compound  space group  system  theory  remark  result
the first transition state in the aqueous cleavage of the Si-C bond of Si(OH)3-C≡CH (a cluster model of a low-k film, as made or after a plasma) by HF  -  3 further explicit waters, etchant at 1 mol/L, associative path; at this point: Si-F forms and 2 H transfers  B3LYP-D4/C-PCM  -  distance between the central Si and the leaving C 1.839 Å; magnitude of the imaginary wavenumber 153 cm-1; forming Si–F bond distance 2.094 Å; attack angle relative to the bond to the leaving group 83 degrees
C_O in the Ti3AlC(001)–m-HfO2(001)–Ti3AlC(001) capacitor stack  -  interface #1, 1.5 Å from the electrode's outermost atomic layer, first shell of 2 Hf and 1 Ti, 7.5×10¹³/cm²  DFT-r2SCAN  one site in one model; the defect moves or rebonds away from this site; only its sign was checked against measurements  change in electron barrier height, ΔΦB,n (positive = higher EWF) 0.18 eV
ZrCp(NMe2)3 adsorbed on bare MgO(100)  -  not dissociated, surface concentration 0.71E14 cm-2  r²SCAN+rVV10  a bond of the surface opens  surface preparation energy (distortion to the adsorption geometry) 1.07 eV; E(adsorbate in adsorbed geometry) − E(relaxed free adsorbate) 1.74 eV; ΔE_int of the deformed adsorbate and slab -4.03 eV; dispersion component of the adsorption energy from the nonlocal correlation functional -0.90 eV
orthorhombic Pca21 HfO2 in which Y takes 12.5% of the metal sites by filling one adjacent metal plane after another normal to the a axis and 3.12% of the O atoms are removed to balance the charge  -  Hf28Y4O62 cell, zero applied stress, homogeneous P reversal with polar → spacer and spacer → polar layer transformation  DFT (LDA)  not checked against measurements  switching barrier Eb 60.7 meV per formula unit; E_reversed − E_initial (dopants fixed in place) 43.4 meV per formula unit; half the switched polarization along c 46.4 μC/cm²
3C-SiC (F-43m) at a substitutional P doping level of 4.5×10²⁰/cm³ (0.926% of C sites)  -  periodic dopants in the neutral charge state, lattice vectors of the r2SCAN-relaxed undoped host, spin-orbit effects omitted  LAK on r²SCAN geometries  not checked against measurements  carrier group velocity at the Fermi surface divided by that of the pristine host band, corrected for the array's zone folding 1; Fermi-surface spectral weight of the unfolded band 92 %; P character of the band at the Fermi surface 1.5 %; replaced-atom character of the undoped band at the Fermi surface 0.2 %
a-Si3N4 with 4.3 NH2/nm² and 4.3 NH/nm²  -  Mo(C6H6)2 adsorbed on a full inhibitor layer of acetic acid (bound by AcOH + NH2* → C2H3O2* + NH3; 4.3 per nm²), in-plane cell area 1.16 nm²  rev-vdW-DF2//r²SCAN+rVV10  not checked against measurements; a structure isn't fully relaxed; one patch of a glass that a learned potential made; the slab has a lower form  molecular E_ads, negative for exothermic adsorption -0.63 eV
tetragonal (P42/nmc) Hf0.5Zr0.5O2 with uncompensated O vacancies on 3.12% of the O sites  -  Hf16Zr16O62 SQS supercell, one configuration, matched to the polar phase's (111) plane at -2% biaxial strain, own lowest-energy orientation  r²SCAN+rVV10  not checked against measurements; the tetragonal cell is distorted, and is tetragonal only on average; the atoms moved further after the cell was relaxed, which leaves some stress  shortest pseudocubic lattice parameter 5.048 Å; bpc (apc ≤ bpc ≤ cpc) 5.048 Å; longest pseudocubic lattice constant 5.195 Å
cobalt disilicide  Fm-3m, #225  glide on (111) with slip vector 1/2[1-10], 1.54 Å between the planes across the cut, 3% out-of-plane compressive strain, constant-stress enthalpy including the work done against the normal load  PBEsol on r²SCAN geometries  not checked against measurements  unstable stacking fault energy γ_usf with in-plane relaxation also allowed 1195 mJ/m²
dissociative electron ionisation of an isolated AlHCl molecule into AlH⁺, atomic chlorine and 2 outgoing electrons  -  -  PBE0-D3(BJ)//ωB97X-D3(BJ)  not checked against measurements  Eth (thermochemical, 0 K) 11.89 eV
gas-phase dissociative electron attachment e⁻ + Mo(allyl)(CO)2 → Mo(allyl)(CO)⁻ + CO  -  -  B2GP-PLYP-D3(BJ)//ωB97X-D3(BJ)  not checked against measurements; a ground state's spin is unsure; spin-contaminated  Eth (thermochemical, 0 K) 1.02 eV
titanium trialuminide  I4/mmm, #139  substitutional Ru on the Al site (Ru_Al), lowest of the nonequivalent sites, elemental-reference or zero-vacancy-energy bounds for the rich limits, equilibrium with other compounds disregarded  PBEsol on r²SCAN geometries  not checked against measurements  Ru impurity formation energy in the Ti-rich limit, referenced to bulk Ru -0.10 eV; Ru impurity formation energy in the Al-rich limit, referenced to bulk Ru 0.44 eV
CCHCHCH(C)O adsorbed on Ru(10-11)  -  -  optB88-vdW//rev-vdW-DF2  the same calculation in rev-vdW-DF2 missed its lab check  formation energy referenced to gas-phase CH4, H2O and H2 4.71 eV
perovskite SrTiO3:Hf (2 Hf_Ti per 8 f.u.)  -  one quasi-random cell, stress-free, space group Cc, pseudocubic axes a ≤ b ≤ c, single domain at 0 K and fixed strain  r²SCAN+rVV10 with PBEsol's Born charges and ε∞  this method missed its lab check; a very soft mode makes the permittivity uncertain along one axis; functionals give different space groups; the cell is polar, so this may be a frozen ferroelectric's response; omits the quantum motion that keeps real SrTiO3 non-polar  smallest principal value of the zero-frequency dielectric tensor 49.3; intermediate principal static relative permittivity 246; static dielectric constant κ along the highest-permittivity principal axis 417
amorphous InGaZnO4 with a low mass density of 4.75 g cm⁻³  -  Ga atom (bonded to 4 O; 2.92 Å from the defect) at interstitial H (charge +1; as a hydroxyl; nearest metals In at 2.8 Å, In at 2.8 Å, Ga at 2.8 Å, In at 2.9 Å and Ga at 2.9 Å)  DFT-r2SCAN  such values missed their lab check; a learned potential made the glass  ⁷¹Ga C_Q 14.2 MHz; electric-field-gradient (EFG) asymmetry η 0.59
amorphous SiO2 with 4.1 OH per nm²  -  MoF6 adsorbed on a full inhibitor layer of bis(dimethylamino)dimethylsilane (bound by SiMe2(NMe2)2 + H* → SiC4H12N* + C2H7N; 2.1 per nm²), 1.45 nm² cell  r²SCAN+rVV10  one patch of a glass that a learned potential made; the slab has a lower form  shortest F–Si distance between the molecule and the surface (F in the molecule, Si in the surface) 3.17 Å; height of the precursor's Mo relative to the undisturbed layer's topmost non-H atom 0.1 Å; total Bader charge of the adsorbed molecule -0.39 e
molybdenum phosphide  P-6m2, #187  Co solute, element-rich limits at μi = μi(pure element) or where a vacancy formation energy reaches zero, other compounds neglected  DFT-r2SCAN  this method missed its lab check; this route is in doubt  equilibrium activation energy for diffusion by the P vacancy mechanism, relative to its most stable site (Mo-rich limit) 3.81 eV; equilibrium Ea for P-vacancy-assisted diffusion from the ground-state site, P-rich 8.05 eV
amorphous In-Ga-Zn oxide (In:Ga:Zn = 1:1:2)  -  O atom (bonded to 3 In and 1 Zn; 2.23 Å from the defect) at an O vacancy holding two H (charge 0; as two H on metals; the missing O was bonded to 3 In and 1 Zn; nearest metals In at 2.1 Å, Zn at 2.3 Å, In at 2.5 Å, In at 2.6 Å and Zn at 3.4 Å)  DFT-r2SCAN  such values missed their lab check; a learned potential made the glass; includes a lasting rearrangement of the glass  C_Q(¹⁷O) 2.41 MHz; electric-field-gradient (EFG) asymmetry η 0.82
the gas-phase oxidative addition Rh(C2H4)2(acac) + H2O → RhH(C2H4)2(acac)(OH)  -  acac: acetylacetonate  r²SCAN-D4//ωB97X-D3(BJ)  the same calculation in ωB97M-V missed its lab check on activation energies  activation enthalpy at 298 K relative to the separated reactants on the singlet surface 137.6 kJ mol⁻¹
alpha-alumina  -  substitutional S on the O site (S_O), spin-polarized, total moment 0 μB at charge state +2 and 1 μB at charge state +1  DFT-r2SCAN  one charge is never the lowest (negative U); a lower electronic state was found; one vibration describes it poorly; such values missed their lab check  Huang-Rhys parameter for charge state +2, from the relaxed geometry of charge state +1 21; 1D effective phonon energy ħΩ, charge +2, +2/+1 CCD 68 meV; Huang-Rhys parameter for charge state +1, from the relaxed geometry of charge state +2 80; 1D effective phonon energy ħΩ, charge +1, +2/+1 CCD 39 meV; 0 K emission peak width (FWHM) for capture of a CBM electron by the +2 charge state 0.97 eV
the aqueous cleavage of the Si-C bond of Si(CH2SiH3)2F-CH2SiH3 (a cluster model of SiC or SiCO) by acid hydrolysis with H3O⁺  -  3 further explicit waters, etchant at 1 mol/L, direct path with no adduct  LC-ωPBE-D3(BJ)/SMD//B3LYP-D4  this method missed its lab check; no saddle was found, so a constrained structure stands in for it; probably too high, as the hydronium must stay beside the bond  Gibbs energy of the second transition state relative to the separated reactants (Si-O forms, Si-C breaks and H transfer, 25 °C) 170.6 kJ/mol
bare Mo(110)  -  reaction C3H10NSi* + H2 → C3H11NSi + H* at a full inhibitor layer of hexamethyldisilazane (bound by SiMe3(NHSiMe3) → SiC3H10N* + SiC3H9*; 1.3 per nm²), 1.54 nm² cell, gas at 10 Pa  transition-state theory on r²SCAN+rVV10  this method missed its lab check on layers' densities and losses; a barrierless path may exist; a higher saddle may lie on the way  log10 of the backward rate constant (s⁻¹) at 250 °C 8.1; base-10 logarithm of the reactive sticking coefficient, 250 °C -5.5
loss of one Br atom from adsorbed Al(CH3)2BrCl to the surface, forming Al(CH3)2Cl* and Br*, on Al-terminated Al3Ta(110)  -  -  harmonic transition-state theory on optB88-vdW//rev-vdW-DF2  the same calculation in rev-vdW-DF2 missed its lab check on barriers  log₁₀ of the forward rate constant kf (s⁻¹) at 200 °C 6.8; log₁₀ of the forward rate constant kf (s⁻¹) at 300 °C 7.8; log₁₀ of the forward rate constant kf (s⁻¹) at 400 °C 8.6; log10 of the reverse rate coefficient in s⁻¹ per surface site at 300 °C, for unit coverages of the reacting species 6.9
the gas-phase dissociative electron attachment e⁻ + GaMe2(vinyl) → GaMe(vinyl)⁻ + CH3  -  -  r²SCAN-D4//ωB97X-D3(BJ)  not checked against measurements  Eth (thermochemical, 0 K) 1.97 eV
zinc blende AlN with Sc on 58.3% of the cation sites  -  stress-free, one quasi-random Sc28Al20N48 cell  DFT-r2SCAN  not checked against measurements  energy relative to the rock salt phase 195.3 meV per formula unit